First-principles data

LiInSi2O6 in C2/c | HSE12 | calculated direct gap E$_{g}$,dir 6.374 eV
(100)-oriented Cd$_{2}$STe surface in Pmn2$_{1}$, no. 31, film thickness 8.7 Å | r2SCAN+D3(BJ) | calculated direct gap E$_{g}$,dir 1.995 eV
(100)-oriented CaAl$_{2}$Se$_{4}$ surface in I422, no. 97, film thickness 11.2 Å | WC | calculated direct gap E$_{g}$,dir 2.687 eV
(11-20)-oriented RbGaSbH surface in P3m1, no. 156, film thickness 8.7 Å | HISS | calculated direct gap E$_{g}$,dir 2.383 eV
SbSeCl in P3m1, no. 156, ultrathin sheet, 1 ML | HSE06+D3(BJ) | calculated direct gap E$_{g}$,dir 2.353 eV
(010)-oriented Cs$_{3}$IrF$_{6}$ surface in C2/m, no. 12, film thickness 6.4 Å | PBEsol | calculated direct gap E$_{g}$,dir 1.768 eV
(110)-oriented MgHN surface in Ama2, no. 40, film thickness 8.8 Å | WC | calculated direct gap E$_{g}$,dir 2.280 eV
(100)-oriented FrK$_{2}$NbO$_{4}$ surface in I-42m, no. 121, film thickness 6.5 Å | HSE06 | calculated direct gap E$_{g}$,dir 4.303 eV
YLuO3 in R-3 | r2SCAN | calculated direct gap E$_{g}$,dir 4.866 eV
PbS in P6$_{3}$/mmc, no. 194 | HSE06 | calculated direct gap E$_{g}$,dir 0.339 eV; vs lab value: PbS (rocksalt, Fm-3m): smallest direct gap 0.41 eV (300 K, direct)
Ga$_{5}$PAs$_{3}$Sb in R3m, no. 160 | HSE06 | calculated direct gap E$_{g}$,dir 0.467 eV
RbBS$_{2}$ in R-3c, no. 167 | HISS+SOC | calculated direct gap E$_{g}$,dir 4.386 eV
(110)-oriented Rb$_{2}$KRhF$_{6}$ surface in Fm-3m, no. 225, film thickness 6.3 Å | HISS | calculated direct gap E$_{g}$,dir 5.552 eV
(010)-oriented Ta$_{2}$Se$_{3}$ surface in P2$_{1}$/m, no. 11, film thickness 5.0 Å | HSE06 | calculated direct gap E$_{g}$,dir 0.981 eV
(11-20)-oriented Y$_{2}$CN$_{2}$O$_{2}$ surface in P-3m1, no. 164, film thickness 9.2 Å | HSE12 | calculated direct gap E$_{g}$,dir 4.386 eV
Rb5H3Cl2 in C2/m, (010) surface, 6.5 Å film | PBEsol (remark: doubtful: the cells may differ in a second way, such as a distortion that only some of them made, so their differences needn't come from the stated change) | calculated direct gap E$_{g}$,dir 2.712 eV